When FeNiB2 [Pmn21] is calculated with TPSS, the density of states within about 0.4 eV of the Fermi level is 0.466 states/eV per atom. When ordered Mg0.25Cd0.25Zn0.5S [P3m1] (2:2 superlattice) is calculated with DFT (LDA), the formation energy is -0.96 eV per atom.